Relaxed structures from a DFT study of Fe on Ge's site in GeSi3 (P-4m2)

They can include metastable forms and reference structures, such as a clean host or a free molecule. Learned potentials proposed many of the starting structures, and made any amorphous part.

A periodic cell (FeGe23Si72, charge -1, atomic moments summing to 1.1 μB), relaxed in r2SCAN:
96
Lattice="7.7711 0 -10.9852 3.8855 11.6566 -5.4926 7.7711 3.8855 10.9852" pbc="T T T"
Si 9.729 9.726 -13.737
Si 9.714 7.772 -12.396
Si 9.703 11.66 -12.381
Si 13.607 11.658 -12.381
Fe 7.793 0.055 -10.981
Ge 7.77 3.804 -10.953
Ge 11.652 7.771 -10.985
Ge 7.768 11.656 -10.975
Ge 11.655 11.66 -10.985
Si 7.773 5.795 -9.587
Si 11.65 5.821 -9.588
Si 7.768 9.696 -9.591
Si 11.652 9.717 -9.581
Si 15.549 13.6 -9.581
Si 7.759 1.805 -9.548
Si 9.702 1.95 -8.217
Si 5.831 1.956 -8.21
Si 5.828 5.828 -8.24
Si 9.711 5.826 -8.234
Si 9.705 9.718 -8.238
Si 13.598 9.716 -8.241
Si 13.607 13.6 -8.233
Si 5.822 3.897 -6.883
Si 9.719 3.889 -6.882
Si 5.818 7.775 -6.904
Si 9.701 7.773 -6.896
Si 13.597 7.77 -6.902
Si 5.658 11.624 -6.907
Si 9.667 11.658 -6.887
Si 13.593 11.655 -6.889
Ge 3.883 3.919 -5.484
Ge 7.769 3.888 -5.485
Ge 11.664 3.892 -5.485
Ge 7.758 7.775 -5.488
Ge 11.652 7.766 -5.498
Ge 3.886 7.862 -5.477
Ge 7.67 11.651 -5.519
Ge 11.632 11.652 -5.496
Ge 15.55 11.661 -5.496
Si 7.772 1.942 -4.081
Si 3.881 1.959 -4.092
Si 7.769 5.83 -4.082
Si 11.668 5.829 -4.08
Si 3.879 5.877 -4.091
Si 7.753 9.725 -4.091
Si 11.659 9.706 -4.091
Si 15.549 9.712 -4.097
Si 3.877 9.9 -4.142
Si 11.653 13.599 -4.095
Si 15.557 13.608 -4.094
Si 5.804 9.731 -2.756
Si 9.706 9.711 -2.759
Si 13.606 13.6 -2.76
Si 5.822 1.942 -2.744
Si 1.944 5.821 -2.74
Si 5.822 5.839 -2.742
Si 9.72 5.827 -2.743
Si 13.621 5.807 -2.745
Si 13.608 9.699 -2.749
Si 1.929 3.865 -1.399
Si 5.835 3.889 -1.402
Si 9.764 3.887 -1.396
Si 13.788 3.862 -1.382
Si 5.823 7.786 -1.404
Si 9.724 7.774 -1.404
Si 13.619 7.75 -1.405
Si 9.709 11.651 -1.415
Si 13.608 11.651 -1.419
Ge 3.883 3.875 -0.003
Ge 7.797 3.887 -0.008
Ge 11.759 3.882 -0.023
Ge 7.775 7.772 -0.006
Ge 11.672 7.76 -0.001
Ge 11.66 11.643 -0.022
Ge 15.545 11.634 -0.008
Ge 7.775 11.656 0.005
Si 3.857 1.926 1.398
Si 7.775 5.826 1.401
Si 11.681 5.814 1.401
Si 7.777 9.71 1.405
Si 11.659 9.707 1.396
Si 11.659 13.577 1.381
Si 5.813 1.938 2.73
Si 5.824 5.826 2.739
Si 9.728 5.821 2.735
Si 9.72 9.716 2.748
Si 9.726 13.608 2.735
Si 13.598 13.594 2.725
Si 5.827 3.88 4.08
Si 9.714 3.881 4.087
Si 9.723 7.767 4.081
Si 9.726 11.667 4.082
Ge 7.769 3.879 5.489
Ge 7.775 7.772 5.479
Si 7.776 5.833 6.881
Si 9.709 5.811 8.233

A periodic cell (FeGe11Si36), relaxed in HSE06 with forces of up to 0.10 eV/Å left:
48
Lattice="-3.8855 -7.7711 -5.4926 3.8855 -7.7711 5.4926 -7.7711 3.8855 5.4926" pbc="T T T"
Fe -3.88 -7.775 -5.454
Si -5.83 -5.854 -2.767
Si -1.946 -11.666 -1.421
Si -5.831 -7.785 -1.411
Si -1.945 -7.789 -1.414
Si -5.849 -3.906 -1.419
Si -1.96 -3.904 -1.429
Ge -3.887 -7.787 -0.003
Ge -7.82 -3.905 -0.019
Ge -3.899 -3.894 -0.01
Si -0.011 -13.696 1.337
Si -0.006 -1.87 1.326
Si -3.891 -9.733 1.402
Si 0.016 -9.738 1.414
Si -7.771 -5.837 1.392
Si -3.879 -5.84 1.387
Si 0.018 -5.836 1.406
Si -7.772 -1.963 1.384
Si -3.882 -1.952 1.39
Si -1.939 -9.731 2.741
Si -9.727 -5.832 2.715
Si -5.823 -5.84 2.735
Si -1.933 -5.84 2.737
Si -9.726 -1.972 2.71
Si -5.83 -1.96 2.729
Si -1.934 -1.945 2.723
Si -5.844 -9.738 2.753
Si -5.81 -7.788 4.071
Si -1.908 -7.786 4.081
Si -5.826 -3.898 4.079
Si -1.935 -3.894 4.075
Si -5.829 -0.014 4.065
Si -5.977 -11.665 4.157
Si 2.094 -7.779 4.176
Ge -7.761 -7.808 5.461
Ge -3.862 -7.792 5.479
Ge 0.048 -7.779 5.493
Ge -7.77 -3.902 5.486
Ge -3.881 -3.898 5.486
Ge 0.004 -3.899 5.489
Ge -7.777 0.01 5.453
Ge -3.892 -0.005 5.482
Si -3.884 -5.849 6.88
Si -0.016 -5.834 6.899
Si -3.885 -1.95 6.878
Si -1.966 -5.827 8.25
Si -5.804 -1.961 8.249
Si -5.805 -5.831 8.252

A periodic cell (FeGe11Si36, charge -1, net moment 1 μB), relaxed in HSE06:
48
Lattice="-3.8855 -7.7711 -5.4926 3.8855 -7.7711 5.4926 -7.7711 3.8855 5.4926" pbc="T T T"
Fe -3.878 -7.777 -5.483
Si -1.942 -9.731 -2.709
Si -5.821 -5.833 -2.721
Si -1.937 -5.811 -2.713
Si -1.912 -11.695 -1.407
Si -5.842 -7.778 -1.388
Si -1.921 -7.771 -1.395
Si -5.883 -3.895 -1.378
Si -1.955 -3.87 -1.379
Ge -3.876 -7.775 -0.004
Ge 0.006 -7.785 0.014
Ge -7.89 -3.889 -0.021
Ge -3.914 -3.886 0.021
Ge -0.013 -3.791 0.024
Si 0.015 -9.778 1.379
Si -3.877 -9.728 1.379
Si -7.805 -5.834 1.388
Si -3.887 -5.843 1.409
Si 0.009 -5.802 1.38
Si -7.801 -1.945 1.378
Si -3.874 -1.931 1.399
Si 0.013 -13.736 1.462
Si 0.006 -1.821 1.458
Si -5.832 -9.737 2.693
Si -1.931 -9.748 2.732
Si -5.852 -5.841 2.735
Si -1.926 -5.838 2.744
Si -5.846 -1.94 2.72
Si -1.94 -1.955 2.77
Si -5.981 -11.677 4.02
Si 2.107 -7.796 4.029
Si -5.83 -7.811 4.055
Si -1.879 -7.801 4.067
Si -5.837 -3.89 4.069
Si -1.937 -3.902 4.096
Si -5.863 0.009 4.068
Ge -3.86 -7.794 5.439
Ge 0.119 -7.786 5.447
Ge -7.752 -7.893 5.504
Ge -3.893 -3.914 5.477
Ge 0.024 -3.912 5.485
Ge -3.915 -0.004 5.476
Si -3.887 -5.873 6.855
Si 0.031 -5.86 6.877
Si -3.898 -1.95 6.853
Si -5.821 -5.861 8.206
Si -1.935 -5.846 8.182
Si -5.825 -1.957 8.212

A periodic cell (FeGe11Si36, charge -4), relaxed in HSE06:
48
Lattice="-3.8855 -7.7711 -5.4926 3.8855 -7.7711 5.4926 -7.7711 3.8855 5.4926" pbc="T T T"
Si -5.768 -5.829 -2.792
Si -2.006 -5.807 -2.751
Si -1.977 -9.743 -2.744
Si -1.925 -11.708 -1.422
Si -5.831 -7.772 -1.443
Si -1.915 -7.772 -1.44
Si -5.81 -3.887 -1.412
Si -1.885 -3.851 -1.422
Ge -7.752 -7.779 0.012
Ge -3.873 -7.773 -0.025
Ge -0.012 -7.785 0.012
Ge -7.767 -3.88 -0.029
Ge -3.852 -3.876 -0.022
Ge 0.027 -3.746 0.048
Ge -0.028 -11.843 0.057
Si 0.008 -13.983 1.309
Si 0.072 -1.61 1.3
Si 0.023 -9.79 1.361
Si -3.897 -9.73 1.384
Si -7.786 -5.814 1.407
Si -3.891 -5.829 1.383
Si -0.013 -5.786 1.354
Si -7.801 -1.974 1.428
Si -3.853 -1.938 1.394
Si -1.931 -9.728 2.726
Si 1.899 -5.886 2.744
Si -1.951 -5.847 2.74
Si -5.819 -1.93 2.742
Si -1.853 -1.942 2.694
Si -5.817 -9.806 2.773
Si 1.93 -9.666 2.752
Si -5.839 -5.865 2.756
Si -5.878 -7.83 4.088
Si -1.979 -7.792 4.082
Si -5.835 -3.893 4.083
Si -1.957 -3.891 4.065
Si -5.823 0.022 4.085
Si -5.957 -11.689 4.245
Si 2.021 -7.768 4.159
Ge 0.009 -7.805 5.436
Ge -3.922 -7.795 5.497
Ge -3.886 -3.912 5.505
Ge 0.002 -3.922 5.481
Si -3.883 -5.854 6.921
Si 0.008 -5.88 6.879
Si -3.894 -1.957 6.917
Si -1.913 -5.775 8.258
Fe -3.933 -3.909 10.841

A periodic cell (FeGe11Si36, charge -4, net moment 2 μB), relaxed in HSE06 with forces of up to 0.10 eV/Å left:
48
Lattice="-3.8855 -7.7711 -5.4926 3.8855 -7.7711 5.4926 -7.7711 3.8855 5.4926" pbc="T T T"
Si -1.977 -9.762 -2.754
Si -5.788 -5.814 -2.763
Si -1.965 -5.797 -2.745
Si -1.911 -11.694 -1.424
Si -5.848 -7.78 -1.443
Si -1.94 -7.78 -1.448
Si -5.811 -3.894 -1.396
Si -1.894 -3.871 -1.41
Ge -0.017 -11.729 0.045
Ge -3.887 -7.779 -0.033
Ge -0.012 -7.785 -0.006
Ge -7.771 -3.886 -0.023
Ge -3.848 -3.88 0
Ge 0.01 -3.846 0.051
Si 0.019 -13.732 1.361
Si -0.011 -9.751 1.37
Si -3.889 -9.715 1.367
Si -7.793 -5.838 1.391
Si -3.888 -5.849 1.383
Si -0.006 -5.827 1.373
Si -7.787 -1.953 1.398
Si -3.868 -1.924 1.39
Si 0.009 -1.839 1.358
Si -1.951 -9.736 2.739
Si 1.909 -9.701 2.742
Si -5.84 -5.852 2.741
Si 1.913 -5.879 2.747
Si -1.946 -5.845 2.746
Si -1.903 -1.979 2.738
Si -5.822 -1.935 2.737
Si -5.797 -9.76 2.752
Si -5.885 -11.667 4.127
Si -5.868 -7.804 4.077
Si -1.982 -7.792 4.082
Si 2.019 -7.798 4.103
Si -5.823 -3.893 4.072
Si -1.94 -3.906 4.085
Si -5.841 0.013 4.076
Ge 0.017 -7.794 5.419
Ge -3.921 -7.777 5.494
Ge -3.877 -3.906 5.511
Ge 0.027 -3.919 5.489
Ge -3.891 -0.017 5.489
Si -3.888 -5.853 6.919
Si 0.016 -5.884 6.871
Si -3.887 -1.946 6.914
Si -1.9 -5.801 8.241
Fe -3.891 -3.897 10.954

A periodic cell (FeGe11Si36, charge -3, net moment 3 μB), relaxed in HSE06:
48
Lattice="-3.8855 -7.7711 -5.4926 3.8855 -7.7711 5.4926 -7.7711 3.8855 5.4926" pbc="T T T"
Si -1.978 -9.756 -2.753
Si -5.793 -5.82 -2.768
Si -1.971 -5.793 -2.749
Si -1.93 -7.773 -1.451
Si -1.921 -11.69 -1.415
Si -5.816 -7.78 -1.433
Si -5.835 -3.902 -1.393
Si -1.905 -3.876 -1.398
Ge -0.019 -11.718 0.045
Ge -3.862 -7.78 -0.023
Ge -0.018 -7.784 -0.004
Ge -7.805 -3.882 -0.042
Ge -3.868 -3.88 -0.009
Ge 0.005 -3.851 0.048
Si 0.017 -13.709 1.367
Si -3.886 -9.72 1.38
Si 0.006 -9.745 1.367
Si -7.797 -5.826 1.382
Si -3.893 -5.836 1.387
Si 0.008 -5.829 1.369
Si -7.791 -1.962 1.397
Si -3.867 -1.939 1.397
Si 0.008 -1.857 1.362
Si -5.806 -9.756 2.748
Si -1.937 -9.729 2.737
Si 1.922 -9.708 2.742
Si -5.849 -5.852 2.739
Si 1.921 -5.879 2.747
Si -1.941 -5.849 2.735
Si -1.901 -1.979 2.737
Si -5.828 -1.933 2.737
Si -5.917 -11.67 4.115
Si -5.862 -7.8 4.088
Si -1.941 -7.79 4.092
Si 2.043 -7.801 4.099
Si -5.839 -3.894 4.074
Si -1.961 -3.905 4.089
Si -5.836 0.011 4.091
Ge 0.05 -7.795 5.431
Ge -3.9 -7.787 5.482
Ge -3.898 -3.908 5.502
Ge 0.007 -3.912 5.483
Ge -3.87 -0.016 5.483
Fe -7.771 3.874 5.489
Si -3.891 -5.855 6.9
Si 0.01 -5.873 6.873
Si -3.886 -1.953 6.902
Si -1.916 -5.811 8.232

A periodic cell (FeGe11Si36, charge -2), relaxed in HSE06:
48
Lattice="-3.8855 -7.7711 -5.4926 3.8855 -7.7711 5.4926 -7.7711 3.8855 5.4926" pbc="T T T"
Si -2.016 -9.696 -2.775
Si -2.023 -5.809 -2.751
Si -5.88 -5.79 -2.69
Si -1.925 -11.651 -1.428
Si -5.861 -7.763 -1.394
Si -1.93 -7.759 -1.416
Si -1.936 -3.874 -1.396
Si -5.881 -3.848 -1.357
Ge -0.01 -11.774 0.042
Ge -3.882 -7.758 -0.02
Ge -0.007 -7.78 0.026
Ge -7.874 -3.876 -0.022
Ge -3.898 -3.871 0.015
Ge -0.009 -3.776 0.044
Si -0.055 -1.652 1.295
Si -0.126 -13.818 1.437
Si 0.048 -9.757 1.421
Si -3.87 -9.707 1.369
Si -7.819 -5.816 1.395
Si -3.894 -5.832 1.405
Si 0.039 -5.803 1.416
Si -7.84 -1.946 1.396
Si -3.902 -1.925 1.411
Si -5.811 -9.738 2.695
Si -1.928 -9.712 2.74
Si -5.862 -5.85 2.746
Si -1.93 -5.826 2.746
Si -5.876 -1.942 2.734
Si -1.929 -1.925 2.731
Si 1.969 -5.888 2.815
Si -5.911 -11.724 3.953
Si -5.85 -7.817 4.077
Si -1.886 -7.776 4.09
Si -5.848 -3.893 4.082
Si -1.942 -3.874 4.079
Si -5.865 0.009 4.074
Si 2.264 -7.79 4.278
Ge 0.126 -7.807 5.431
Fe -7.526 -11.55 5.491
Ge -3.878 -7.791 5.459
Ge -3.893 -3.897 5.485
Ge 0.016 -3.901 5.48
Ge -3.922 -0.003 5.497
Si 0.026 -5.88 6.842
Si -3.9 -5.861 6.869
Si -3.905 -1.947 6.891
Si -1.914 -5.874 8.141
Si -5.788 -5.785 8.291

A periodic cell (FeGe11Si36, charge -2, net moment 2 μB), relaxed in HSE06:
48
Lattice="-3.8855 -7.7711 -5.4926 3.8855 -7.7711 5.4926 -7.7711 3.8855 5.4926" pbc="T T T"
Si -1.945 -9.726 -2.729
Si -5.822 -5.812 -2.733
Si -1.949 -5.798 -2.731
Si -1.932 -11.688 -1.417
Si -5.84 -7.763 -1.4
Si -1.921 -7.762 -1.415
Si -5.826 -3.877 -1.381
Si -1.918 -3.847 -1.404
Ge -0.016 -11.773 0.025
Ge -3.873 -7.762 -0.015
Ge -0.002 -7.769 0.008
Ge -7.8 -3.881 -0.039
Ge -3.865 -3.872 0.004
Ge 0.008 -3.77 0.022
Si -0.001 -13.766 1.441
Si 0.011 -9.761 1.372
Si -3.883 -9.706 1.383
Si -7.782 -5.812 1.395
Si -3.891 -5.827 1.399
Si 0.002 -5.781 1.369
Si -7.786 -1.956 1.392
Si -3.872 -1.921 1.396
Si 0.02 -1.767 1.419
Si -5.809 -9.755 2.741
Si -1.933 -9.722 2.735
Si 1.927 -9.692 2.732
Si 1.914 -5.854 2.732
Si -1.939 -5.823 2.738
Si -5.832 -1.929 2.737
Si -5.844 -5.843 2.752
Si -1.921 -1.942 2.755
Si -5.9 -11.679 4.106
Si -5.857 -7.808 4.082
Si -1.95 -7.777 4.082
Si 2.007 -7.772 4.094
Si -5.831 -3.883 4.08
Si -1.95 -3.888 4.095
Si -5.831 0.024 4.077
Ge 0.027 -7.785 5.429
Ge -3.903 -7.782 5.478
Fe 3.87 -7.762 5.476
Ge -3.892 -3.895 5.502
Ge 0.011 -3.895 5.489
Ge -3.892 0 5.503
Si 0.016 -5.862 6.863
Si -3.887 -5.848 6.892
Si -3.891 -1.945 6.902
Si -1.91 -5.809 8.212

A periodic cell (FeGe11Si36, charge -2, net moment 4 μB), relaxed in HSE06:
48
Lattice="-3.8855 -7.7711 -5.4926 3.8855 -7.7711 5.4926 -7.7711 3.8855 5.4926" pbc="T T T"
Fe -3.88 -7.766 -5.474
Si -1.962 -9.742 -2.728
Si -5.807 -5.805 -2.736
Si -1.958 -5.784 -2.722
Si -1.936 -11.682 -1.41
Si -5.818 -7.773 -1.417
Si -1.929 -7.763 -1.427
Si -5.851 -3.879 -1.383
Si -1.928 -3.856 -1.388
Ge -0.015 -11.708 0.014
Ge -7.764 -7.771 -0.007
Ge -3.866 -7.759 -0.014
Ge -0.007 -7.774 0.001
Ge -7.806 -3.87 -0.008
Ge -3.885 -3.874 0.003
Ge 0.002 -3.843 0.02
Si 0.012 -13.627 1.423
Si -3.884 -9.703 1.377
Si -0.002 -9.745 1.365
Si -7.794 -5.822 1.396
Si -3.887 -5.823 1.401
Si 0.007 -5.81 1.368
Si -7.798 -1.934 1.401
Si -3.872 -1.932 1.401
Si 0.013 -1.913 1.411
Si -5.81 -9.737 2.728
Si -1.941 -9.716 2.737
Si 1.913 -9.705 2.732
Si 1.92 -5.854 2.735
Si -5.843 -5.835 2.745
Si -1.933 -5.825 2.74
Si -1.917 -1.966 2.75
Si -5.834 -1.929 2.736
Si -5.865 -11.659 4.076
Si -5.846 -7.793 4.08
Si -1.928 -7.774 4.086
Si 1.999 -7.784 4.069
Si -5.829 -3.882 4.082
Si -1.963 -3.89 4.101
Si -5.833 0.018 4.082
Ge -3.888 -7.77 5.474
Ge 0.047 -7.779 5.453
Ge -3.896 -3.906 5.511
Ge 0.001 -3.896 5.49
Si -3.894 -5.851 6.904
Si 0.02 -5.852 6.88
Si -3.891 -1.942 6.89
Si -1.914 -5.809 8.219

A periodic cell (FeGe11Si36, net moment 2 μB), relaxed in HSE06:
48
Lattice="-3.8855 -7.7711 -5.4926 3.8855 -7.7711 5.4926 -7.7711 3.8855 5.4926" pbc="T T T"
Fe -3.878 -7.762 -5.459
Si -1.934 -9.726 -2.681
Si -5.845 -5.81 -2.698
Si -1.928 -5.793 -2.686
Si -1.92 -11.694 -1.39
Si -5.841 -7.761 -1.378
Si -1.919 -7.759 -1.381
Si -5.903 -3.869 -1.363
Si -1.965 -3.843 -1.367
Ge -3.868 -11.665 0
Ge -3.877 -7.752 -0.001
Ge -7.91 -3.878 0.007
Ge -3.925 -3.872 0.025
Ge -0.003 -3.774 0.001
Si 0.01 -9.766 1.379
Si -3.862 -9.707 1.374
Si -7.813 -5.824 1.405
Si -3.887 -5.825 1.414
Si 0 -5.783 1.381
Si -7.803 -1.933 1.398
Si -3.87 -1.933 1.417
Si 0.005 -13.658 1.52
Si 0.004 -1.873 1.511
Si -5.827 -9.708 2.669
Si -1.927 -9.733 2.737
Si -5.85 -5.84 2.734
Si -1.927 -5.826 2.747
Si -5.845 -1.929 2.73
Si -1.952 -1.952 2.802
Si -5.946 -11.66 3.974
Si 2.067 -7.779 3.985
Si -5.815 -7.804 4.056
Si -1.872 -7.787 4.069
Si -5.833 -3.888 4.063
Si -1.946 -3.906 4.115
Si -5.849 0.027 4.061
Ge -3.85 -7.798 5.444
Ge -7.744 -7.883 5.489
Ge 0.124 -7.79 5.467
Ge -7.754 -3.883 5.502
Ge -3.904 -3.898 5.486
Ge -3.914 0.021 5.48
Si -3.886 -5.867 6.842
Si -3.898 -1.929 6.847
Si 0.037 -5.846 6.868
Si -5.82 -5.861 8.188
Si -1.935 -5.844 8.163
Si -5.827 -1.926 8.193

A periodic cell (FeGe11Si36, net moment 4 μB), relaxed in HSE06 with forces of up to 0.12 eV/Å left:
48
Lattice="-3.8855 -7.7711 -5.4926 3.8855 -7.7711 5.4926 -7.7711 3.8855 5.4926" pbc="T T T"
Si -5.851 -5.822 -2.728
Si -1.951 -11.688 -1.412
Si -5.836 -7.769 -1.393
Si -1.933 -7.768 -1.397
Si -5.823 -3.873 -1.388
Si -1.942 -3.852 -1.404
Ge -3.881 -7.76 -0.008
Ge -7.782 -3.884 -0.016
Ge -3.876 -3.879 0.005
Si -0.001 -9.754 1.387
Si -3.875 -9.707 1.382
Si -7.774 -5.823 1.394
Si -3.89 -5.827 1.399
Si -0.006 -5.793 1.384
Si -7.77 -1.945 1.393
Si -3.886 -1.932 1.398
Si -0.004 -13.651 1.481
Si 0.006 -1.886 1.474
Si -5.812 -9.726 2.721
Si -1.939 -9.721 2.737
Si -5.836 -5.835 2.745
Si -1.944 -5.823 2.736
Si -5.831 -1.94 2.743
Si -9.693 -5.833 2.771
Si -9.692 -1.932 2.764
Si -1.958 -1.946 2.768
Si -5.847 -11.659 4.078
Si -5.826 -7.793 4.072
Si -1.947 -7.773 4.077
Si 1.96 -7.77 4.076
Si -5.827 -3.889 4.083
Si -1.948 -3.9 4.102
Si -5.818 0.018 4.07
Ge -7.773 -7.856 5.465
Ge -3.888 -7.78 5.479
Ge 0.007 -7.784 5.458
Ge -7.766 -3.885 5.49
Ge -3.892 -3.889 5.498
Ge 0.004 -3.889 5.493
Ge -3.891 0.001 5.498
Ge -7.762 0.083 5.465
Si -3.884 -5.842 6.883
Si 0.002 -5.848 6.869
Si -3.885 -1.944 6.891
Si -5.834 -5.826 8.21
Si -1.93 -5.819 8.211
Si -5.842 -1.949 8.211
Fe -3.885 -3.88 10.971

A periodic cell (FeGe11Si36, charge -1, net moment 3 μB), relaxed in HSE06 with forces of up to 0.12 eV/Å left:
48
Lattice="-3.8855 -7.7711 -5.4926 3.8855 -7.7711 5.4926 -7.7711 3.8855 5.4926" pbc="T T T"
Si -1.924 -9.721 -2.706
Si -5.845 -5.817 -2.71
Si -1.933 -5.81 -2.72
Si -1.941 -11.691 -1.419
Si -5.842 -7.763 -1.373
Si -1.923 -7.761 -1.395
Si -5.845 -3.873 -1.375
Si -1.943 -3.85 -1.397
Ge -0.008 -11.776 -0.012
Ge -3.871 -7.764 -0.002
Ge 0.004 -7.77 0.005
Ge -7.802 -3.875 -0.011
Ge -3.885 -3.879 0.008
Si 0.001 -9.771 1.373
Si -3.885 -9.714 1.38
Si -7.781 -5.819 1.399
Si -3.887 -5.828 1.405
Si -0.004 -5.774 1.366
Si -7.783 -1.932 1.39
Si -3.873 -1.924 1.39
Si -0.013 -13.695 1.491
Si 0.026 -1.845 1.478
Si -5.813 -9.75 2.726
Si -1.941 -9.725 2.733
Si -1.936 -5.815 2.738
Si 1.906 -5.841 2.717
Si -5.83 -1.932 2.732
Si -5.841 -5.834 2.751
Si -1.94 -1.928 2.767
Si 1.97 -7.772 4.049
Si -5.85 -11.683 4.065
Si -5.836 -7.807 4.069
Si -1.929 -7.774 4.073
Si -5.827 -3.879 4.082
Si -1.952 -3.882 4.094
Si -5.824 0.022 4.071
Ge 0.036 -7.776 5.441
Ge -3.886 -7.771 5.465
Ge -3.89 -3.9 5.499
Ge 0.007 -3.892 5.48
Ge -3.9 -0.005 5.512
Ge -7.767 0.113 5.478
Si -3.885 -5.85 6.89
Si 0.019 -5.85 6.861
Si -3.896 -1.954 6.897
Si -5.847 -5.827 8.209
Si -1.904 -5.821 8.196
Fe -3.887 -3.88 10.959

A periodic cell (FeGe11Si36), relaxed in DD-RSH-CAM:
48
Lattice="-3.8855 -7.7711 -5.4926 3.8855 -7.7711 5.4926 -7.7711 3.8855 5.4926" pbc="T T T"
Fe -3.866 -7.716 -5.404
Si -1.933 -9.744 -2.73
Si -5.867 -5.848 -2.729
Si -1.937 -11.706 -1.418
Si -5.834 -7.794 -1.399
Si -1.924 -7.793 -1.406
Si -5.861 -3.898 -1.401
Si -1.954 -3.875 -1.399
Ge -3.875 -7.778 -0.014
Ge -7.856 -3.905 -0.038
Ge -3.904 -3.888 0
Si 0.021 -9.75 1.408
Si -3.873 -9.727 1.377
Si -7.789 -5.838 1.386
Si -3.89 -5.839 1.389
Si 0.001 -5.815 1.387
Si -7.779 -1.963 1.378
Si -3.876 -1.941 1.394
Si 0.005 -1.905 1.446
Si -0.005 -13.587 1.506
Si -5.822 -9.736 2.699
Si -1.935 -9.743 2.73
Si -5.839 -5.839 2.723
Si -1.941 -5.847 2.726
Si -5.834 -1.947 2.719
Si -9.691 -1.95 2.766
Si -1.944 -1.967 2.756
Si -5.814 -7.8 4.046
Si -5.962 -11.649 4.07
Si -1.907 -7.792 4.071
Si 2.088 -7.784 4.097
Si -5.822 -3.896 4.06
Si -1.944 -3.92 4.088
Si -5.84 0.002 4.057
Ge 0.071 -7.789 5.45
Ge -7.75 -7.852 5.458
Ge -3.869 -7.801 5.457
Ge -7.753 -3.902 5.486
Ge -3.889 -3.91 5.484
Ge 0.01 -3.91 5.483
Ge -7.776 0.049 5.471
Ge -3.904 -0.007 5.477
Si -3.889 -5.866 6.872
Si -0.015 -5.855 6.882
Si -3.888 -1.95 6.866
Si -5.812 -5.847 8.227
Si -1.957 -5.826 8.221
Si -5.826 -1.981 8.209

A periodic cell (FeGe11Si36, charge -1, net moment 1 μB), relaxed in DD-RSH-CAM:
48
Lattice="-3.8855 -7.7711 -5.4926 3.8855 -7.7711 5.4926 -7.7711 3.8855 5.4926" pbc="T T T"
Si -1.919 -9.74 -2.672
Si -5.847 -5.822 -2.692
Si -1.91 -5.797 -2.677
Si -1.918 -11.713 -1.399
Si -5.831 -7.773 -1.392
Si -1.914 -7.768 -1.398
Si -5.892 -3.88 -1.366
Si -1.953 -3.849 -1.373
Ge -3.868 -7.76 -0.011
Ge 0.005 -7.782 0.021
Ge -7.892 -3.886 0.008
Ge -3.912 -3.887 0.031
Ge 0.006 -3.788 0.01
Fe -0.006 -0.004 0.013
Si -0.003 -9.782 1.361
Si -3.863 -9.709 1.363
Si -7.806 -5.839 1.4
Si -3.893 -5.845 1.417
Si -0.009 -5.795 1.366
Si -7.798 -1.937 1.393
Si -3.874 -1.939 1.412
Si 0.007 -1.908 1.549
Si 0.011 -13.647 1.557
Si -5.821 -9.711 2.665
Si -1.932 -9.746 2.736
Si -5.853 -5.851 2.743
Si -1.93 -5.84 2.747
Si -5.844 -1.938 2.734
Si -1.959 -1.965 2.805
Si -5.885 -11.675 3.93
Si 2.001 -7.799 3.91
Si -5.817 -7.815 4.045
Si -1.876 -7.802 4.053
Si -5.85 -3.895 4.062
Si -1.956 -3.92 4.107
Si -5.842 0.015 4.055
Ge -3.848 -7.806 5.435
Ge 0.118 -7.807 5.448
Ge -7.741 -7.896 5.495
Ge -3.914 -3.915 5.488
Ge 0.015 -3.91 5.492
Ge -3.902 0.006 5.477
Si -3.888 -5.88 6.843
Si -3.897 -1.946 6.846
Si 0.042 -5.872 6.858
Si -5.832 -5.891 8.169
Si -1.926 -5.867 8.156
Si -5.836 -1.93 8.179

A periodic cell (FeGe11Si36, charge -2, net moment 2 μB), relaxed in DD-RSH-CAM with forces of up to 0.11 eV/Å left:
48
Lattice="-3.8855 -7.7711 -5.4926 3.8855 -7.7711 5.4926 -7.7711 3.8855 5.4926" pbc="T T T"
Si -1.933 -9.736 -2.69
Si -5.842 -5.812 -2.702
Si -1.921 -5.786 -2.695
Si -1.934 -11.707 -1.41
Si -5.833 -7.764 -1.393
Si -1.932 -7.761 -1.415
Si -5.83 -3.862 -1.378
Si -1.919 -3.833 -1.391
Ge 0.003 -11.775 0.004
Ge -7.767 -7.767 0.024
Ge -3.87 -7.751 -0.007
Ge -0.011 -7.769 0.003
Ge -7.791 -3.875 -0.018
Ge -3.867 -3.871 0.016
Si -0.004 -9.768 1.351
Si -3.869 -9.698 1.368
Si -7.797 -5.812 1.402
Si -3.894 -5.827 1.409
Si -0.007 -5.783 1.354
Si -7.786 -1.943 1.398
Si -3.877 -1.924 1.408
Si 0.005 -13.669 1.527
Si 0.008 -1.867 1.513
Si -5.794 -9.727 2.71
Si -1.932 -9.718 2.734
Si 1.912 -9.724 2.701
Si -1.936 -5.829 2.736
Si 1.9 -5.84 2.715
Si -5.837 -1.921 2.748
Si -5.853 -5.844 2.75
Si -1.947 -1.95 2.792
Si -5.809 -11.663 4.016
Si 1.919 -7.787 4.006
Si -5.831 -7.804 4.066
Si -1.942 -7.778 4.069
Si -5.844 -3.884 4.069
Si -1.968 -3.909 4.097
Si -5.807 0.033 4.072
Ge 0.018 -7.794 5.439
Ge -3.889 -7.783 5.478
Ge -3.908 -3.894 5.504
Ge 0.003 -3.897 5.487
Ge -7.747 0.113 5.499
Si 0.025 -5.867 6.854
Si -3.889 -5.846 6.886
Si -3.896 -1.949 6.901
Si -1.901 -5.822 8.194
Fe -3.89 -3.878 10.935
